Simulation summary

Within r2SCAN on r2SCAN+rVV10 geometries, a Mo atom (in ClMoO2; bonded to 2 O and Cl, and to S of the surface) of the adsorbed product of the step S-H* + MoO2Cl2 → S-MoO2Cl* + HCl on (2×1)-reconstructed Ge(100) surface with one Ge–SH and one Ge–H per dimer, all Ge–SH on the same side of the row (surface coverage 0.78 nm⁻²) (remark: the product may have lower forms; less sure, as electrons probably drifted into a level that the hole pulls down) is found to have a Bader charge of Mo with the core hole (hole charge included) of 1.89 e and a screening electrons gained by the adsorbate with the core hole (Bader count, which overstates charge transfer) of 0.87.
Within PBEsol + Landauer transport, Ru at the Σ9 (221)[1-10] symmetric tilt grain boundary in fcc Ir (substituting for Ir, 4.51 solute atoms per nm²) (remark: the same calculation in r2SCAN missed its lab check on pure metals' clean boundaries; may not be converged) is found to have an additional specific resistance due to the solute of 0.047 fΩ m², a RA product of 0.657 fΩ m², a mean electron reflectance of 56.5 % and an areal Landauer conductance of 0.8597 ×10¹⁵ S/m².
Within r²SCAN, one impact of a neutral 35 eV Ar atom on non-crystalline Al2O3 with F, in reconstructed form (0° incidence, aimed 0.1 Å from the midpoint of the widest opening between the uppermost atoms, line of flight 0.39 Å from an Al atom lying 1.4 Å beneath the top and 1.55 Å from an O atom lying 0.9 Å beneath the top, T_slab = 0 K, at the force maximum on the projectile) (remark: not checked against measurements; one trajectory, not a mean; a learned potential made the glass) is found to have a system potential energy measured from that of the unperturbed target and the free projectile of 18.55 eV.
A C atom (bonded to 3 H and N; C-N 1.50 Å) of intact adsorbed Sn(NMe2)4 on clean β-Si3N4(0001) surface (surface coverage 0.67 nm⁻²) was studied in HSE06 ΔSCF on r2SCAN+rVV10 geometries (remark: its lab check passed, but had no case like this; the surface is metastable, as it has a lower form), where its BE(C 1s) relative to E_vac of the surface prior to adsorption (single-line experimental calibration) equals 290.57 eV.